sodium lithium antimonide (Na2LiSb) (P6_3/mmc) | LDA | mean atomic volume 24 A^3/atom
BaCF (C2/m), (001) in-plane biaxial strain of -1.2% | GGA-PBEsol (remark: without LO-TO splitting) | top zone-centre optical mode 1870 1/cm
GaBNP (P3m1), -3.6% biaxial strain in the (0001) plane | BLYP | m_h* (harmonic average over directions) 0.405 m_0 | E_strain 41.40 meV per atom | mean in-plane normal stress in the tension-positive convention -15.60 GPa
ZnCd3O2S2 (C2) | r2SCAN+D3(BJ) | calculated band gap E_g 0.9 eV